MgCrGaS4 [Imma], neutral Cr vacancy, 28-atom cell by DFT (r2SCAN) => average nearest-neighbor outward relaxation at the defect site 0.142 angstrom, maximum host-atom displacement 0.262 angstrom
In6AlP6As [R3m, rhombohedral], neutral P vacancy (V(P)) (site 2 of 6), 42-atom supercell by DFT (r2SCAN) => average nearest-neighbor outward relaxation at the defect site -0.308 angstrom, maximum host-atom displacement 0.590 angstrom
GaAlSb2 [Pmm2, orthorhombic], neutral Al vacancy (V(Al)) (site 1 of 3), 24-atom supercell by DFT (r2SCAN) => average nearest-neighbor outward relaxation at the defect site -0.208 angstrom, maximum host-atom displacement 0.216 angstrom
Al4PAsSb2 [I-4, tetragonal], neutral As vacancy (V(As)), 40-atom supercell by DFT (r2SCAN) => average nearest-neighbor outward relaxation at the defect site -0.250 angstrom, maximum host-atom displacement 0.387 angstrom
GaAlAsSb [R3m], neutral As-on-Sb antisite (next to 1 Al and 3 Ga), 32-atom cell by DFT (r2SCAN) => average nearest-neighbor outward relaxation at the defect site -0.119 angstrom, maximum host-atom displacement 0.135 angstrom
Cd8S6SeTe [R3m, rhombohedral], neutral antisite Te on the Cd sublattice (Te(Cd)) (site 4 of 8), 48-atom supercell by hybrid DFT (HSE06) => average nearest-neighbor outward relaxation at the defect site 0.196 angstrom, maximum host-atom displacement 0.221 angstrom
Sc5Rh2Au [Fmmm, orthorhombic], neutral antisite Sc on the Rh sublattice (Sc(Rh)), 32-atom supercell by DFT (r2SCAN) => average nearest-neighbor outward relaxation at the defect site 0.149 angstrom, maximum host-atom displacement 0.279 angstrom
GaAl6As6Sb [Cm, monoclinic], neutral As vacancy (V(As)) (site 4 of 6), 42-atom supercell by DFT (r2SCAN) => average nearest-neighbor outward relaxation at the defect site -0.220 angstrom, maximum host-atom displacement 0.764 angstrom
YCo4Ni8 [C2/m, monoclinic], neutral antisite Y on the Co sublattice (Y(Co)), 26-atom supercell by DFT (r2SCAN) => average nearest-neighbor outward relaxation at the defect site 0.148 angstrom, maximum host-atom displacement 0.294 angstrom
MnCu2Ga [P4/mmm, tetragonal], neutral antisite Cu on the Ga sublattice (Cu(Ga)), 32-atom supercell by DFT (r2SCAN) => average nearest-neighbor outward relaxation at the defect site -0.025 angstrom, maximum host-atom displacement 0.028 angstrom
Sr2ScIr4Ge3 [P-4m2], neutral Sc-on-Ir antisite (site 1 of 3), 30-atom cell by DFT (r2SCAN) => average nearest-neighbor outward relaxation at the defect site 0.172 angstrom, maximum host-atom displacement 0.176 angstrom
BaRuPtO6 [P312, trigonal], neutral O vacancy (V(O)), 27-atom supercell by DFT (r2SCAN) => average nearest-neighbor outward relaxation at the defect site 0.011 angstrom, maximum host-atom displacement 0.422 angstrom
Sr2PtNiO6 [R-3], neutral Sr vacancy, 40-atom cell by DFT (r2SCAN) => average nearest-neighbor outward relaxation at the defect site 0.069 angstrom, maximum host-atom displacement 0.184 angstrom
RbTaSBr4 [C2], neutral Br vacancy (3-fold site), 28-atom cell by r2SCAN+D3(BJ) => average nearest-neighbor outward relaxation at the defect site 0.197 angstrom, maximum host-atom displacement 0.466 angstrom
La2FeAlO6 [R-3, rhombohedral], neutral O vacancy (V(O)), 40-atom supercell by DFT (r2SCAN) (remark: not the ground state) => average nearest-neighbor outward relaxation at the defect site 0.040 angstrom, maximum host-atom displacement 0.416 angstrom
alpha-FeMoO4, neutral O vacancy (V(O)) (site 4 of 5), 24-atom supercell by DFT (r2SCAN) (remark: doubtful) => average nearest-neighbor outward relaxation at the defect site 0.273 angstrom, maximum host-atom displacement 0.364 angstrom
Y2Sc3In3N8 [Cmm2], neutral N vacancy (next to 3 In, 1 Sc and 2 Y), 32-atom cell by DFT (r2SCAN) => average nearest-neighbor outward relaxation at the defect site 0.010 angstrom, maximum host-atom displacement 0.114 angstrom
In2GaAl4P7 [Cm, monoclinic], neutral Al vacancy (V(Al)) (site 4 of 4), 28-atom supercell by DFT (PBEsol) => average nearest-neighbor outward relaxation at the defect site -0.166 angstrom, maximum host-atom displacement 0.319 angstrom
NaTl3Br4 [Cmmm, orthorhombic], neutral Na vacancy (V(Na)), 32-atom supercell by DFT (r2SCAN) => average nearest-neighbor outward relaxation at the defect site 0.260 angstrom, maximum host-atom displacement 0.313 angstrom
SnGe3Si10 [R3m], neutral Sn-on-Si antisite (site 9 of 10), 42-atom cell by DFT (r2SCAN) => average nearest-neighbor outward relaxation at the defect site 0.170 angstrom, maximum host-atom displacement 0.176 angstrom
DyIr2Si2 [I4/mmm, tetragonal], neutral Ir vacancy (V(Ir)), 25-atom supercell by DFT (PBEsol) => average nearest-neighbor outward relaxation at the defect site -0.207 angstrom, maximum host-atom displacement 0.212 angstrom
ZrNbTe4 [C2/m, monoclinic], neutral Nb vacancy (V(Nb)), 36-atom supercell by r2SCAN+D3(BJ) => average nearest-neighbor outward relaxation at the defect site 0.008 angstrom, maximum host-atom displacement 0.138 angstrom
CaMg2AsSb [P3m1, trigonal], neutral Sb vacancy (V(Sb)), 45-atom supercell by DFT (r2SCAN) => average nearest-neighbor outward relaxation at the defect site -0.070 angstrom, maximum host-atom displacement 0.396 angstrom
KLaGeS4 [P21], neutral S vacancy (site 4 of 4), 28-atom cell by DFT (r2SCAN) => average nearest-neighbor outward relaxation at the defect site -0.460 angstrom, maximum host-atom displacement 0.557 angstrom